Crystal & Symmetry & Case & Method & Drude plasma energy ħω_p [eV] \\
\hline
RbSn2Sb2 & C2/m, no. 12 & - & r2SCAN+rVV10, from the optical spectrum & 2.50 \\
W2N (ditungsten nitride) & P6_3/mmc, no. 194 & - & r2SCAN, from the optical spectrum & 5.59 \\
Nd4GaTe3 & P2/c, no. 13 & - & r2SCAN+rVV10, from the optical spectrum & 2.80 \\
Ti5Si4 & P4_12_12, no. 92 & - & r2SCAN, from the optical spectrum & 2.11 \\
HfTi5C4 & C2/m & - & r2SCAN, from the optical spectrum & 2.22 \\
ordered UGa1.5Al0.5 & P-6m2, no. 187 & - & r2SCAN, from the optical spectrum & 2.37 \\
Hf4SiN3 & P63/mmc & wavelength: 532, thickness: 10 & PBEsol, from the optical spectrum & 4.91 \\
Ca3Pd2Bi3 & Cmcm, no. 63 & - & r2SCAN, from the optical spectrum & 2.58 \\